{"formula": "Al-terminated D023 Al3Zr(110) with a flat, clean surface", "case": "primitive surface cell", "xc": "DFT-r2SCAN", "relaxation of the top interlayer spacing (negative if it contracts) [%]": -19.5}
{"formula": "single Ta atom on suspended h-BN monolayer with a tetravacancy centred on one N whose 6 edge atoms are substituted by O", "case": "where it lands, in a periodic sheet of 68 atoms", "xc": "r2SCAN+rVV10", "highest filled level relative to the vacuum (on the atom's side) [eV]": -3.74, "lowest empty level relative to the vacuum (on the atom's side) [eV]": -2.38}
{"formula": "Ti(NCO)₄⁺ → NCO⁺ + Ti(NCO)₃ (gas phase)", "xc": "ωB97M-V//ωB97X-D3(BJ)", "remark": "not checked against measurements", "dissociation energy at 0 K [eV]": 4.97}
{"formula": "adsorbed cyclo[CH(SiCl₂)CHCHCHCH] on the Si-terminated IrSi(011) surface (axes b < a < c)", "xc": "RPBE//rev-vdW-DF2", "remark": "the same calculation in rev-vdW-DF2 missed its lab check", "formation energy (against HCl(g), SiH4(g), CH4(g) and H2(g)) [eV]": 4.14}
{"formula": "180°-twisted HfS₂ bilayer with AbC AcB stacking", "case": "under a vertical pressure of 8 GPa, sites lettered from the bottom, anions in capitals", "xc": "DFT (LDA)", "remark": "not checked against measurements", "interlayer spacing between the facing atomic planes [Å]": 2.416, "electrostatic potential step (vacuum above minus below) [mV]": 25.5, "interlayer shear mode of rigid layers [cm-1]": 28.1, "interlayer breathing mode of rigid layers [cm-1]": 67.9, "mean electrostatic potential at the upper layer's atoms minus the lower's [mV]": 6.4}
{"formula": "4H-SiC", "case": "O-P pair (O_C–P_Si), 4H polytype, charge +2, spin 1/2, on the hexagonal site of C and the quasi-cubic site of Si, about Cs symmetry, nucleus: P with 3 C at 1.78 to 1.79 Å, part of the defect and with the most spin", "xc": "DD-PBE0 on HSE06 geometries", "net spin on the atom (in its Voronoi cell) [electrons]": 0.483}
{"formula": "polar orthorhombic ZrO₂ (No. 29) with Al on 6.25% of cation sites, filling adjacent cation planes perpendicular to the b axis one after another, and compensating vacancies on 1.56% of O sites", "case": "stress-free, Zr30Al2O63 cell", "xc": "DFT-r2SCAN", "remark": "not checked against measurements", "Hill bulk modulus [GPa]": 187, "Hill shear modulus [GPa]": 86}
{"formula": "Si(001)-(2×1) with all other surface sites capped by H", "case": "reaction SiH2Cl2(g) → SiH2Cl* + Cl* (dissociative adsorption) at neighbouring atoms of two dimers in one row (bare Si and bare Si), 2.36 nm² cell", "xc": "rev-vdW-DF2//r2SCAN+rVV10", "remark": "r2SCAN+rVV10 missed its lab check on barriers", "activation barrier (from the adsorbed state) [eV]": 0.14, "transition-state energy (relative to the separated reactants) [eV]": -0.25, "reverse barrier [eV]": 2.30, "overall barrier (largest rise from any state to a later one) [eV]": 0.14}
{"formula": "amorphous In-Ga-Zn-O (In:Ga:Zn = 1:1:2)", "case": "O atom (bonded to 1 In and 2 Zn; 2.76 Å from the defect) at interstitial H (charge +1; as a hydroxyl; nearest metals Zn at 2.3 Å, Zn at 2.6 Å, Zn at 2.6 Å, In at 2.7 Å and In at 2.8 Å)", "xc": "LAK on r2SCAN geometries", "remark": "such values missed their lab check; a learned potential made the glass", "quadrupole coupling C_Q of ¹⁷O [MHz]": 5.11}
{"formula": "gas-phase ion-pair formation e⁻ + Si(vinyl)F3 → Si(vinyl)F2⁺ + F⁻ + e⁻", "xc": "PBE0-D3(BJ)//ωB97X-D3(BJ)", "remark": "not checked against measurements", "thermochemical threshold energy at 0 K [eV]": 11.04}
{"formula": "bare Mo(110)", "case": "bis(tert-butylimido)bis(dimethylamido)molybdenum adsorbed on a full inhibitor layer of butanal (bound by butanal → C4H7O* + ½ H2; 5.9 per nm²), 1.54 nm² cell", "xc": "transition-state theory on optB88-vdW//r2SCAN+rVV10", "remark": "not checked against measurements; with estimated vibrations", "log10 of the rate constant of molecular desorption in s⁻¹ (150 °C)": 9.9, "log10 of the rate constant of molecular desorption in s⁻¹ (250 °C)": 11.8, "log10 of the rate constant of molecular desorption in s⁻¹ (350 °C)": 13.0}
{"formula": "HfO2", "sg": "Pca21", "case": "Sr on Hf's site, in its lowest form at each charge", "xc": "DFT-r2SCAN", "remark": "not checked against measurements", "relaxation volume (charge 0) [Å³]": 14.6, "slope of the formation energy with tensile biaxial strain in the (001) plane (charge 0) [meV/%]": -202, "slope of the formation energy with tensile strain under uniaxial stress along [100] (charge 0) [meV/%]": -82}
{"formula": "the reaction Co(iPr-amd)2* → Co(CH3CH(CH3)NC(CH2)NCH(CH3)CH3)(iPr-amd)* + H* on Si-terminated CoSi2(111)", "case": "iPr-amd: N,N'-diisopropylacetamidinate", "xc": "harmonic transition-state theory on rev-vdW-DF2", "remark": "this method missed its lab check on barriers", "log10 of the forward rate constant in s⁻¹ (200 °C)": 5.8, "log10 of the forward rate constant in s⁻¹ (300 °C)": 7.0, "log10 of the forward rate constant in s⁻¹ (400 °C)": 7.8, "log10 of the backward rate constant in s⁻¹ (300 °C, per site at unit coverages)": -0.1, "log10 of the reaction probability per collision from the gas (300 °C)": 0.0}
{"formula": "dried amorphous SiO2, with strained, exposed Si and 1.4 free OH per nm²", "case": "C atom (bonded to H, O and C) of intact adsorbed benzaldehyde, coverage 0.69 per nm²", "xc": "r2SCAN ΔSCF on r2SCAN+rVV10 geometries", "remark": "not checked against measurements; one small patch, and a learned potential made the glass; the surface is metastable, as it has a lower form; at best metastable, as a reacted form is lower", "initial-state part of the C 1s shift (relative to C bonded to H, O and C in gaseous benzaldehyde) [eV]": 2.12}
{"formula": "hexagonal La₂O₃", "case": "H-H pair (Hᵢ–Hᵢ), charge -1, spin 1/2, about C2 symmetry, nucleus: La with 7 O at 2.35 to 2.87 Å and 1 H at 2.66 Å, 4.78 Å from the atom with the most spin, mean of 2 alike", "xc": "DD-PBE0 on HSE06 geometries", "remark": "this charge is never the stable one", "net spin on the atom (in its Voronoi cell) [electrons]": 0.003}
{"formula": "gas-phase dissociation HfCp2(OH)2 → HfCp2(OH) + OH", "xc": "r2SCAN-D4//ωB97X-D3(BJ)", "remark": "not checked against measurements", "bond dissociation energy at 0 K [eV]": 4.73}